Calculations on the reaction HfCl4 → HfCl3* + Cl* at a full inhibitor layer of imidazole (bound by imidazole + OH* → C3H3N2* + H2O; 3.3 per nm²) on amorphous HfO₂ with 6.7 OH/nm² (1.19 nm² cell, gas at 10 Pa) with transition-state theory on ωB97M-V//r²SCAN+rVV10 (remark: not checked against measurements; from a constrained structure, not a true saddle; one patch of a glass that a learned potential made; with estimated vibrations) yield a log10 of the rate constant from the adsorbed state in s⁻¹ at 250 °C of 6.0.